Simulation summary

[r2SCAN molecular dynamics] bare GaN(10-10), recoil ejection of N from the surface, kick along the outward normal to the N atom, which has 4 N-Ga bonds to the surface and lies 0.91 Å below the highest atom, 0.99 nm² cell at 0 K, one trajectory after a recoil of 9.16 eV: displacement of N along the outward surface normal after 55.15 fs = 3.51 Å, displacement of N along the outward surface normal after 74.76 fs = 4.04 Å, displacement of N along the outward surface normal after 97.22 fs = 4.53 Å